Calculated properties

## tetragonal Ti-Rh-Ni compound TiRh2Ni [P4/mmm, no. 123], substitutional Fe on the Ni site, sublattice concentration 1/8
HSE06 results
near-Fermi-level density of states (DOS, window half-width ≈ 0.4 eV): 0.373 states/eV per atom
spin polarisation near the Fermi level: -30.67 %
maximum local spin moment: 3.675 μB

## Zr5Sb3 [P63/mcm], neutral Zr interstitial, 32-atom cell
TPSS results
near-Fermi-level density of states (DOS, window half-width ≈ 0.4 eV): 0.744 states/eV per atom

## L10 VIr, substitutional Pt on the Ir site, sublattice concentration 1/16
rev-vdW-DF2 results
near-Fermi-level density of states (DOS, window half-width ≈ 0.4 eV): 1.042 states/eV per atom

## orthorhombic iron cobalt nickel boride (FeCo4Ni3B4) [Amm2, no. 38]
BEEF-vdW results
near-Fermi-level density of states (DOS, window half-width ≈ 0.4 eV): 0.924 states/eV per atom
spin polarisation near the Fermi level: -38.18 %
maximum local spin moment: 2.259 μB

## rhombohedral Zr4P3S [R-3m, no. 166]
LDA results
near-Fermi-level density of states (DOS, window half-width ≈ 0.4 eV): 0.460 states/eV per atom

## monoclinic Ba-Sr-Zn compound BaSr2Zn [C2/m, no. 12], substitutional Mg on the Zn site, sublattice concentration 1/8
r²SCAN+SOC results
near-Fermi-level density of states (DOS, window half-width ≈ 0.4 eV): 0.984 states/eV per atom

## orthorhombic yttrium manganese silicide (YMnSi) [Pnma, no. 62]
HSE06 results
near-Fermi-level density of states (DOS, window half-width ≈ 0.4 eV): 0.508 states/eV per atom
maximum local spin moment: 4.133 μB

## hexagonal Mn-Au-Cu compound MnAuCu6 [P-6m2, no. 187], neutral Cu vacancy defect (site 1 of 2), supercell of 24 atoms
HISS results
remark: not the ground state
near-Fermi-level density of states (DOS, window half-width ≈ 0.4 eV): 0.256 states/eV per atom
spin polarisation near the Fermi level: -2.36 %
M_tot per cell: 13.94 μB
maximum local spin moment: 4.534 μB

## rhombohedral iron oxide (Fe2O3) [R-3c, no. 167]
TM results
near-Fermi-level density of states (DOS, window half-width ≈ 0.4 eV): 0.421 states/eV per atom
spin polarisation near the Fermi level: -92.92 %
maximum local spin moment: 0.948 μB
measured: Fe2O3 (α, R-3c): ordered moment 4.9 μB (for Fe, 4.2 K)

## Ru6CoAg [P4/mmm], Au substituting for Ag, 1 in 4
LDA results
near-Fermi-level density of states (DOS, window half-width ≈ 0.4 eV): 1.310 states/eV per atom

## Cr15Ge [Pm-3m]
r²SCAN+SOC results
remark: doubtful: the run may have ended in a false, metastable or unconverged electronic or spin state
near-Fermi-level density of states (DOS, window half-width ≈ 0.4 eV): 0.661 states/eV per atom
maximum local spin moment: 0.003 μB

## hexagonal Mo-Al compound MoAl5 [P6322, no. 182], substitutional Mn on the Mo site, 25% Mn doping
LDA results
near-Fermi-level density of states (DOS, window half-width ≈ 0.4 eV): 0.234 states/eV per atom